DFT results

We ran GGA-PBEsol on CuPdP in P4/nmm and found that its resistivity times mean free path, ρλ (along c) is 11.38 10⁻¹⁶ Ω m².
We ran GGA-PBEsol on InGa5ScSb7 in R3m and found that its volume is 30.3 Å³/atom.
We ran vdW-DF3-opt2 on Ca2AuO2Br in R-3m (under biaxial strain of -3% in the (0001) plane) and found that its computed smallest direct gap is 2.959 eV.
When Mo2RuNi in Pmmm is calculated with r²SCAN, the formation energy is 0.05 eV/atom.